Computed values

At the r2SCAN level, a Ga atom (neighbours O at 1.82, 1.83, 1.83 and 1.94 Å; nearest metal In at 3.06 Å; 3.17 Å from the defect) at interstitial H (charge +1; as a hydroxyl; nearest metals Ga at 2.5 Å, In at 2.5 Å, Ga at 2.7 Å, In at 2.7 Å and Ga at 3.0 Å) in amorphous In-Ga oxide (In:Ga = 3:1) (remark: such values missed their lab check; a learned potential made the glass; includes a lasting rearrangement of the glass) shows a ⁷¹Ga NMR quadrupolar coupling parameter C_Q of 26.2 MHz and an asymmetry parameter η of the electric field gradient tensor of 0.06.
According to r2SCAN ΔSCF on r2SCAN+rVV10 geometries, a surface O atom (bonded to Mo of the adsorbate; 3.5 Å above the adsorbate-free surface's top heavy atom) beside reacted MoF6 (split into F5MoO (with O from the slab, on In) and F (on In)) on hydroxylated bixbyite In2O3(111), with 3.4 bridging OH per nm² (coverage 0.56 per nm²) (remark: its lab check passed, but had no case like this; other products may be lower; less sure, as electrons probably drifted into a level that the hole pulls down) has an EB(O 1s) (adsorbate-free surface E_vac = 0, calibrated to one experimental line) of 536.35 eV, an O 1s chemical shift referenced to the substrate's own O 1s line of 2.48 eV and a final-state contribution to the O 1s core-level shift relative to the substrate peak of 0.01 eV.
According to optB86b-vdW on r2SCAN geometries, W on Ir's site in IrSi (Pnma) (remark: not checked against measurements) has a heat of solution of tungsten (references: bulk W and bulk Ir) of 1.62 eV.
At the RPBE ΔSCF on r2SCAN+rVV10 geometries level, a surface Rh atom (bonded to H and 9 Rh; level with the adsorbate-free surface's top heavy atom; one of 2 alike) beside reacted SiH2 (split into SiH (on Rh) and H (on Rh)) on bare Rh(111) surface (surface coverage 1.01 nm⁻²) (remark: its lab check passed, but had no case like this; other products may be lower) shows a Rh 3d5/2 binding energy (referenced to the Fermi level, calibrated to one measured line) of 306.80 eV and a Rh 3d5/2 chemical shift referenced to the substrate's own Rh 3d5/2 line of -0.42 eV.
According to HSE06, a Zn substitutional on Ga neighboring H at an interstitial site (Zn_{Ga}–H_{i}) in β-Ga2O3 (4-coordinate Ga site, mean Ga–O bond length 1.84 Å, spin-only moments 1 μB (charge +1) and 0 μB (charge 0)) (remark: from an extrapolated curve; such barriers missed their lab check, and real ones can be far lower) has an electron capture barrier from Marcus theory (initial charge state +1) of 1.21 eV.
At the PBEsol on r2SCAN geometries level, vacancy-mediated migration of Re in trigonal Ta2C (P-3m1, No. 164) (substitutional on the Ta site, paired with V_Ta) (remark: not checked against measurements; a structure wasn't relaxed in its final electronic state) shows a binding energy of the solute–vacancy pair (positive values mean binding) of 0.22 eV.
According to ωB97M-V//r2SCAN+rVV10, the etch step CF4(g) → CF3 (on 1 O and 1 Sr) + F (on 4 Sr and 1 Ti), with the surface's Ti-O, Sr-O and Sr-O parted (CF4 breaking its C-F bond) on clean tetragonal SrTiO3(001) with SrO as the outermost layer (1.21 nm² surface cell) (remark: not checked against measurements) has an energy barrier from the adsorbed state of 1.70 eV, a transition-state energy vs. reactants at infinite separation of 1.42 eV, a reverse barrier of 4.77 eV and an overall barrier height, max(Ej − Ei) for state j after state i of 1.70 eV.
At the rev-vdW-DF2//r2SCAN+rVV10 level, the reaction O(surface) + 1/2 S2(g) → S(surface) + 1/2 O2(g) on initially clean amorphous Al2O3 with 0.9 O atoms per nm² replaced by S (1.11 nm² surface cell) (remark: not checked against measurements; one patch of a glass that a learned potential made) shows a cumulative average reaction energy up to this coverage, starting from zero of 1.87 eV.